DFT results

r²SCAN ΔSCF on r²SCAN+rVV10 geometries predicts that an I atom (bonded to Ti) of intact adsorbed TiI4 on clean α-Al2O3(0001) (surface coverage 0.73 nm⁻²) (remark: its lab check passed, but had no case like this; partly dissociated, with a bond stretched by over 18%; at best metastable, as a reacted form is lower; less sure, as electrons probably drifted into a level that the hole pulls down) has an I 3d5/2 binding energy (referenced to the vacuum level of the adsorbate-free surface, calibrated to one measured line) of 624.02 eV.

PBEsol ΔSCF on r²SCAN+rVV10 geometries predicts that an I atom (in HIOSb; bonded to Sb; accepting an H bond from O) of the adsorbed product of the step O-SbI2* + H2O → O-SbI(OH)* + HI (earlier: SbI3 binds at O-H and loses I as HI) on α-cristobalite SiO2(101) with 4.9 Q³ silanols/nm² (surface coverage 0.61 nm⁻²) (remark: its lab check passed, but had no case like this; the product may have lower forms; less sure, as electrons probably drifted into a level that the hole pulls down) has an I 3d5/2 binding energy (referenced to the vacuum level of the adsorbate-free surface, calibrated to one measured line) of 626.13 eV.